{"formula": "Pm-3m PdCu3(100) on P21/c TaON(100)", "xc": "r²SCAN+rVV10", "d_min (film–substrate) [Å]": 2.00, "interfacial dipole energy [eV]": -0.43}
{"formula": "largely disordered Pb3Zr electrode on Al2O3, with 4.5 interfacial O atoms per nm²", "xc": "r2SCAN meta-GGA", "remark": "a learned potential made the glass", "vacuum work function of the separated metal slab [eV]": 4.373}
{"formula": "Au (111)/WB (112) (α-MoB structure)", "xc": "r²SCAN+rVV10", "work of separation (WoS) [J m-2]": 2.55, "work of adhesion (capped at twice the metal surface energy) [J m-2]": 2.45, "contact angle [degrees]": 0, "interlayer distance at the interface [Å]": 2.01}
{"formula": "F-43m InP (110) with a F-43m CuI (110) overlayer", "xc": "r²SCAN+rVV10", "work of separation (WoS) [J m-2]": 1.08, "closest approach of atoms across the junction [Å]": 2.19, "dipole at the interface [eV]": -0.07}
{"formula": "SiGe (001)–TiAl interface", "xc": "r²SCAN with HSE06 band edges", "remark": "this method failed its lab check", "electron injection barrier [eV]": 0.49, "hole injection barrier [eV]": 0.54}
{"formula": "Pnma SrCaSi (100)/Fmmm Rb2P3 (001) heterointerface", "xc": "r²SCAN+rVV10 with HSE06 band edges", "ΔEv (SrCaSi relative to Rb2P3) [eV]": 0.59, "ΔEc (SrCaSi relative to Rb2P3) [eV]": 0.07}
{"formula": "Pd (111)/BaO-ended BaZrO3 (001) (cubic perovskite structure)", "xc": "r²SCAN+rVV10 with HSE06 band edges", "electron injection barrier [eV]": 2.60}
{"formula": "R-3m CsICl2 (10-11) with a P42/mnm IrO2 (100) overlayer", "xc": "r²SCAN+rVV10", "remark": "this method failed a lab check: work of separation", "work of interfacial separation [J m-2]": 1.25}
{"formula": "TiCr2 on GaAs(110)", "xc": "r²SCAN with HSE06 band edges", "remark": "this method failed its lab check", "electron injection barrier [eV]": 0.41, "hole injection barrier [eV]": 0.82}
{"formula": "I-42d CuAlSe2 (110)/P-4m2 AlInP2 (112) [zincblende (110)] heterointerface, coincidence cell 2", "xc": "r²SCAN+rVV10 with dielectric-dependent hybrid r²SCAN band edges", "remark": "not checked against measurements", "ΔEv (CuAlSe2 relative to AlInP2) [eV]": 0.04, "ΔEc (CuAlSe2 relative to AlInP2) [eV]": 0.22}
{"formula": "Pnma Sr2Si (001) with a P-3m1 La2O2S (01-11) overlayer", "xc": "r²SCAN+rVV10", "work of interfacial separation [J m-2]": 0.64, "d_min (film–substrate) [Å]": 2.39, "interfacial dipole energy [eV]": 0.15}
{"formula": "Fm-3m CaF2 (111) with a Fm-3m CoSi2 (111) overlayer", "xc": "r²SCAN+rVV10", "remark": "this method failed a lab check: work of separation", "work of interfacial separation [J m-2]": 0.49}
{"formula": "R-3m Cs2O (0001) covered by Pm-3m LaPd3 (100)", "xc": "r²SCAN+rVV10 with HSE06 band edges", "remark": "this method failed a lab check: a barrier's change between two metals on one substrate", "electron injection barrier [eV]": 1.67, "hole injection barrier [eV]": 0.60}
{"formula": "Sn0.6Sr0.4O1.6 deposited on 4H-SiC", "xc": "r²SCAN with hybrid band edges", "remark": "a learned potential made the glass; this method failed a lab check: barrier for electrons", "conduction band offset (CBO, Sn0.6Sr0.4O1.6 minus 4H-SiC) [eV]": -1.433}
{"formula": "W2B on diamond(001)", "xc": "r2SCAN meta-GGA", "interfacial energy γ [J m-2]": 3.93}
{"formula": "R-3m KPrO2 (10-14)/Pbcn BiVO4 (010) heterointerface", "xc": "r²SCAN+rVV10 with HSE06 band edges", "remark": "4f levels left out", "ΔEv (KPrO2 relative to BiVO4) [eV]": 0.99, "ΔEc (KPrO2 relative to BiVO4) [eV]": 2.46}
{"formula": "Cr (110)/LaInO3 (001) (orthorhombic perovskite structure)", "xc": "r²SCAN+rVV10 with HSE06 band edges", "electron injection barrier [eV]": 0.71}
{"formula": "Ia-3 Y2O3 (110) with a F-43m CdS (110) overlayer", "xc": "r²SCAN+rVV10", "work of interfacial separation [J m-2]": 0.73, "d_min (film–substrate) [Å]": 2.17, "interfacial dipole energy [eV]": 1.69}
{"formula": "Pmc21 AlGaN2 (010) [wurtzite (10-10)] with a Fm-3m TiN (100) overlayer", "xc": "r²SCAN+rVV10", "remark": "this method failed a lab check: work of separation", "work of interfacial separation [J m-2]": 1.49}
{"formula": "P-3m1 BaMg2Sb2 (0001) with a Pm-3n W (111) overlayer", "xc": "r²SCAN+rVV10", "d_min (film–substrate) [Å]": 2.70, "interfacial dipole energy [eV]": 1.37}
{"formula": "ZnO (000-1)–Ru2B3 interface", "xc": "r²SCAN with HSE06 band edges", "remark": "this method failed its lab check", "electron injection barrier [eV]": -0.10, "hole injection barrier [eV]": 2.60}
{"formula": "Pb(001) on Nb-ended NbB2(0001) (aluminium diboride structure)", "xc": "r²SCAN+rVV10", "work of separation (WoS) [J m-2]": 2.58, "work of adhesion (capped at twice the metal surface energy) [J m-2]": 0.93, "contact angle [degrees]": 0, "interlayer distance at the interface [Å]": 2.41}
{"formula": "SiGe (001)–Ta2Co interface", "xc": "r²SCAN with HSE06 band edges", "remark": "this method failed its lab check", "electron injection barrier [eV]": 0.70, "hole injection barrier [eV]": 0.33}
{"formula": "α-Ga2O3 (11-20)–VB interface", "xc": "r2SCAN meta-GGA", "interfacial energy γ [J m-2]": -0.55}
{"formula": "I4/mmm WSi2 (110) with a P63/mmc MnAs (10-10) overlayer", "xc": "r²SCAN+rVV10", "work of interfacial separation [J m-2]": 2.06, "d_min (film–substrate) [Å]": 2.41, "work function difference (MnAs minus WSi2) [eV]": 0.55}
{"formula": "NbRh on ZnO(000-1)", "xc": "r2SCAN meta-GGA", "interfacial energy γ [J m-2]": -1.28}
{"formula": "R32 Ni3S2 (10-11) with a Fm-3m Ag (100) overlayer", "xc": "r²SCAN+rVV10", "work of interfacial separation [J m-2]": 1.54, "d_min (film–substrate) [Å]": 2.57, "work function difference (Ag minus Ni3S2) [eV]": -0.38}
{"formula": "Fm-3m NbC(100) on P-4m2 AlInP2(112) [zincblende (110)]", "xc": "r²SCAN+rVV10", "d_min (film–substrate) [Å]": 2.22, "interfacial dipole energy [eV]": -1.05}
{"formula": "P-6m2 WC (10-10) with a P42/nmc HfO2 (001) overlayer", "xc": "r²SCAN+rVV10", "remark": "an idealized interface; this method failed its lab check", "frozen-ion inverse interfacial capacitance [m²/F]": -0.5, "EOT increase with ions held fixed [Å]": -0.2}
{"formula": "crystalline Ti3HfN4 on amorphous HfO2 with 4.5 O/nm² between them", "xc": "r2SCAN meta-GGA", "remark": "a learned potential made the glass; this method failed its lab check", "effective work function [eV]": 4.792}
{"formula": "P212121 BaGeO3 (001) covered by P63/mmc V2AlC (0001)", "xc": "r²SCAN+rVV10 with HSE06 band edges", "remark": "this method failed a lab check: a barrier's change between two metals on one substrate", "electron injection barrier [eV]": 1.14, "hole injection barrier [eV]": 4.37}
{"formula": "Si0.5Zr0.5O1.71N0.19 deposited on 4H-SiC", "xc": "r²SCAN with hybrid band edges", "remark": "a learned potential made the glass", "valence band offset (VBO, barrier for holes from 4H-SiC into Si0.5Zr0.5O1.71N0.19) [eV]": 1.624}